DFT results

[Ca(C2H4O7P2)(H2O)4]2- (solvent: water), octahedral, singlet, ligand bound by 2 phosphoryl O, protonated at alcohol O; ligand, in any protonation state: 1-hydroxyethane-1,1-diphosphonate by B3LYP-D4/C-PCM with 12 explicit outer waters -> mean coordination bond length ⟨Ca–O(phosphoryl)⟩ 2.314 Å, d_avg(Ca–OH₂) 2.422 Å, no. of H-bonds donated to outer H₂O 5, count of accepted hydrogen bonds from outer-sphere water 13
Ni2ZrSn (Fm-3m), r2SCAN structure by LAK + Boltzmann transport with a constant mean free path (remark: the same calculation in r2SCAN missed its lab check) -> nH(295 K) from the magnitude of the mean Hall coefficient 1.81 ×10²² cm⁻³, μH(295 K) per nm of mean free path 2.42 cm²/Vs
Si- and Sn-codoped o-HfO2 (Pca2₁), Si at 3.12% and Sn at 3.12% of the cation sublattice, unstressed, one Hf30SiSnO64 special quasi-random structure, single-domain, long axis labelled 1, positive 3 along the polarization relative to the fluorite parent phase by r2SCAN+rVV10 (remark: not checked against measurements) -> piezoelectric coefficient e33 -1.74 C/m², piezoelectric coefficient e31 -2.41 C/m², piezoelectric coefficient e32 -1.65 C/m², piezoelectric coefficient e15 -0.47 C/m², piezoelectric coefficient e24 0.91 C/m²
4H-SiC (P63mc), O on C's site, 4H polytype, hexagonal (h) C site, charge +1, 1 unpaired electron, no free-carrier scattering, averaged over directions by r2SCAN + T-matrix and Boltzmann transport (remark: this method missed its lab check on dopants that give free carriers; the defect's scattering is probably a little low; leaves out scattering by the defect's spin or reorientation) -> lattice contribution to the thermal conductivity at 300 K with 1 × 10¹⁷ defects per cm³ 428 W m⁻¹ K⁻¹, lattice thermal conductivity (LTC) with 1 × 10^18 defects/cm^3 at T = 300 K 419 W m⁻¹ K⁻¹, phonon contribution to the thermal conductivity at 300 K with 1 × 10¹⁹ defects per cm³ 361 W m⁻¹ K⁻¹, phonon thermal conductivity at 300 K and a defect density of 1 × 10²⁰ cm⁻³ 210 W m⁻¹ K⁻¹
dissociation of adsorbed CH3N(C)CH2 into adsorbed CH3N(C)CH and H on Co(0001) by harmonic transition-state theory on r2SCAN+rVV10//rev-vdW-DF2 (remark: the same calculation in rev-vdW-DF2 missed its lab check on barriers) -> log10(kf/s⁻¹) at 200 °C 9.7, log10(kf/s⁻¹) at 300 °C 10.3, log10(kf/s⁻¹) at 400 °C 10.8, log₁₀(k_−1/s⁻¹), reverse step, per site with θ = 1 for each reacting adsorbate, T = 300 °C 8.1
Si–N bond cleavage by aqueous OH⁻ in the silicon nitride cluster model SiH(OH)2-NHSiH3, associative pathway, 3 additional explicit waters, etchant concentration 1 mol/L by r2SCAN-D4/SMD//B3LYP-D4 (remark: this method missed its lab check; in ωB97M-V/SMD it lies below a neighboring minimum, so is no barrier from that side) -> Gibbs free energy of TS3 (Si-N bond cleavage) relative to the separated reactants at 25 °C 26.3 kJ/mol
Ru2Al3 (#139), off-center substitutional N at the Al site, crystallographic Al site with multiplicity 4 and Wyckoff letter e by LAK + defect scattering theory (remark: not checked against measurements) -> Tr(Δρ0)/(3c) (c → 0) 26.8 μΩ cm per at.%
dissociative electron attachment to gas-phase C3H8 forming CH3⁻ and C2H5, parent molecule: propane by r2SCAN-D4//ωB97X-D3(BJ) (remark: not checked against measurements) -> thermodynamic threshold energy at 0 K 3.50 eV
Pca2_1 HfO2 (011) slab in vacuum (8 cation layers), polar along c, each face carrying 5 H2O per 37 Å² surface cell by LDA on r2SCAN+rVV10 geometries (remark: not checked against measurements; some molecules are loosely bound and turn easily; sensitive to the arrangement of H) -> vacuum level difference between the polar faces (positive minus negative) -2.28 eV
clean TiN(100) surface, reaction benzotriazole → C6H5N3* (with its ring open), A = 1.16 nm² per cell by r2SCAN+rVV10 -> transition-state distance of the cleaved N-N bond 1.89 Å, lower bound for the imaginary normal-mode frequency of the first-order saddle point 385 cm⁻¹, zero-point correction to the TS energy referenced to the separated reactants -0.08 eV
ion-pair production in the gas phase (e + InH3(C2H4) → C2H4⁺ + InH3⁻ + e) by B2GP-PLYP-D3(BJ)//ωB97X-D3(BJ) (remark: not checked against measurements) -> thermodynamic threshold energy at 0 K 10.15 eV
amorphous mixed oxide of indium, gallium and zinc in the atomic proportions 10:1:1, In atom (neighbours O at 2.06, 2.08, 2.09, 2.09 and 2.38 Å; nearest metal In at 3.11 Å; 2.36 Å from the defect) at an O vacancy (charge +2; the missing O was bonded to 4 In; nearest metals In at 2.1 Å, In at 2.4 Å, In at 2.6 Å, In at 2.6 Å and Zn at 3.4 Å) by r²SCAN (remark: such values missed their lab check, which had only other elements; a learned potential made the glass) -> ¹¹⁵In C_Q 133 MHz, quadrupolar asymmetry parameter ηQ 0.47